Simulation summary

[HSE06] orthorhombic BRu [Immm] (remark: doubtful: it includes the strain energy of another functional's geometry): relative total energy (P-6m2 phase taken as zero) = 26.75 meV/atom
[SCAN] hexagonal HfSe [P6₃/mmc] (remark: doubtful: it includes the strain energy of another functional's geometry): relative total energy (P-6m2 phase taken as zero) = 121.7 meV/atom
[LDA] tetragonal HfS [I4₁md]: relative total energy (P-6m2 phase taken as zero) = 19.19 meV/atom
[PET-OMat-S (machine-learned potential)] rhombohedral ordered Zr₀.₅Ti₀.₅N [R-3m]: relative total energy (P-6m2 phase taken as zero) = -88.89 meV/atom
[RPA@r2SCAN] trigonal ordered Mg₀.₅Zn₀.₅O [P3m1]: relative total energy (P-6m2 phase taken as zero) = -12.51 meV/atom
[PET-OMAD-S (machine-learned potential)] hexagonal TeZr [P6₃mc]: relative total energy (P-6m2 phase taken as zero) = 642.6 meV/atom